r2SCAN-L predicts that a Mg-for-Ga substitution (site 1 of 2) in rhombohedral In3GaO6 (#148) (1-in-4 replacement) (remark: doubtful: it includes the strain energy of another functional's geometry) has a substitution energy E_sub of 0.25 eV.
DFT-PBEsol gives Sb substituting for Sn in MgCo2Sn (P4/mmm) (1 in 8) a substitution energy E_sub of 0.01 eV.
DFT-r2SCAN gives a N-for-C substitution (site 3 of 4) in tetragonal ZrTi5C6 (#123) (1-in-24 replacement) a substitution energy E_sub of -2.62 eV.
PET-OMat-S (machine-learned potential) gives a Bi-for-Mo substitution in Chevrel-phase Mo3Te4 (1-in-12 replacement) a substitution energy E_sub of 2.50 eV.